Calculated properties

gaseous NbF4(OiPr), name: tetrafluoro(isopropoxo)niobium; binary-encounter-Bethe (BEB) theory on G0W0 levels//ωB97X-D3(BJ) (remark: not checked against measurements); peak value of the total electron ionisation cross-section Q_ion 18.0 Å²; electron energy at the ionization cross section maximum 98 eV
gaseous SiHMe(OEt), name: ethoxohydrido(methyl)silicon; binary-encounter-Bethe (BEB) theory on G0W0 levels//ωB97X-D3(BJ) (remark: this method missed its lab check); peak value of the total electron ionisation cross-section Q_ion 14.6 Å²
gaseous Si(iPr)Cl3, name: trichloro(isopropyl)silane; binary-encounter-Bethe (BEB) theory on Hartree-Fock orbitals with an ωB97M-V threshold (remark: this method missed its lab check); peak value of the total electron ionisation cross-section Q_ion 19.1 Å²
gaseous GeHMe2Cl, name: chlorodimethylgermane; binary-encounter-Bethe (BEB) theory on Hartree-Fock orbitals with an ωB97M-V threshold (remark: this method missed its lab check); peak value of the total electron ionisation cross-section Q_ion 12.5 Å²
gaseous SnCl3(OPh), name: trichloro(phenoxo)tin; binary-encounter-Bethe (BEB) theory on G0W0 levels//ωB97X-D3(BJ) (remark: this method missed its lab check); peak value of the total electron ionisation cross-section Q_ion 28.2 Å²
gaseous GaMe2(GeH3), name: (germyl)dimethylgallium; binary-encounter-Bethe (BEB) theory on G0W0 levels//ωB97X-D3(BJ) (remark: this method missed its lab check); peak value of the total electron ionisation cross-section Q_ion 14.9 Å²
gaseous SeF4, name: selenium tetrafluoride; binary-encounter-Bethe (BEB) theory on G0W0 levels//ωB97X-D3(BJ) (remark: this method missed its lab check); peak value of the total electron ionisation cross-section Q_ion 7.83 Å²
gaseous TiCl3(Me-amd), name: trichloro(N,N'-dimethylacetamidinato)titanium; binary-encounter-Bethe (BEB) theory on G0W0 levels//ωB97X-D3(BJ) (remark: not checked against measurements); peak value of the total electron ionisation cross-section Q_ion 29.2 Å²; electron energy at the ionization cross section maximum 72 eV